* La3TaO7 [C2221]: MACE-MPA-0 (machine-learned potential) enthalpy of formation -3.56 eV atom⁻¹